With r2SCAN meta-GGA, we obtain for N(C) in Ti3AlC (#63) (1 of 6 replaced) a D(E) averaged from about 0.4 eV below to about 0.4 eV above EF of 0.623 states/eV per atom.
With r2SCAN meta-GGA, we obtain for neutral Vac(Ag) in NaAgF2 (#194) (supercell size: 32 atoms) a net spin magnetization integrated over the cell of 1 μB and a maximum local spin moment of 0.495 μB.
Calculations on Sr2InSn (P21/m) with GGA-PBEsol yield a lowest ω_opt(Γ) (< 0 if imaginary) of 48.67 cm-1.
With r²SCAN+D3(BJ)-ATM, we obtain for a neutral O interstitial in V2W (I4/mmm) (27-atom cell, V-rich) a ΔEf of -3.0 eV.
Calculations on Y6GaSn2 (#189) with OFR2 yield a calculated band gap of 0.0 eV.
Calculations on Sr2Ti2AsSbOF2 (#107) with GGA-PBEsol yield a second-order elastic constant C33 of 85.50 GPa, a second-order elastic constant C44 of 47.47 GPa, a ν (Hill average) of 0.278, a longitudinal wave velocity of the polycrystalline aggregate of 4.998 km/s, a shear sound speed (polycrystalline) of 2.773 km/s and a Debye temperature ΘD from the average sound velocity of 350.0 K.
Calculations on Ru3Co2Ni2 (#8) with GGA-PBEsol (remark: without LO-TO splitting) yield a top zone-centre optical mode of 271 cm-1.
With r2SCAN meta-GGA, we obtain for Mg(Sc) (site 1 of 2) in Sc8CuC4 (#2) (1 of 16 replaced) a substitution energy of 0.8 eV.
With HSE06 hybrid DFT, we obtain for the (100) surface of CaRhBi2 (P4/nmm) (9.0 Å film) a vacuum work function of 3.8 eV.
Calculations on a (100) thin film of YTi2Ir2 (slab thickness of about 8 Å, indexed in the ordered cell, Ir atoms nearest the surface replaced with Rh) with HSE06 hybrid DFT yield a calculated band gap of 0.0 eV.
Calculations on the K2NaCrH6(110) surface (#225) (11.4 Å thick layer) with AM05 yield a magnetic moment of 0.3 Bohr magnetons per atom.
Calculations on P(C) (4-fold site) in SnSi7C2Ge6 (#8) (1 of 6 replaced) with GGA-PBEsol yield an a-axis lattice constant of 6.603 angstrom, a lattice parameter b of 3.811 angstrom, a length of lattice vector c of 24.91 angstrom, a mean nearest-neighbor distance dNN of the dopant site of 2.247 angstrom and a relative variation of the volume per atom of 2.063 %.
Calculations on the Hg2Zn2SeTe3(11-20) surface (#156) (10.9 Å thick layer) with WC yield an ionization potential of 5.1 eV.
Calculations on the (110) surface of NaAlF4 (Cmcm) (3.5 Å film) with vdW-DF2 yield a CBM depth below vacuum of 2.9 eV.
With r2SCAN meta-GGA, we obtain for a neutral Au vacancy (next to 2 Au and 6 Sn) in Au2InSn3 (P-6m2) (36-atom cell) a D(E) averaged from about 0.4 eV below to about 0.4 eV above EF of 0.436 states/eV per atom.
With AM05, we obtain for Fe(In) in InGaZnO4 (#160) (1 of 4 replaced) a net spin magnetization integrated over the cell of 5 μB and a maximum local spin moment of 4.018 μB.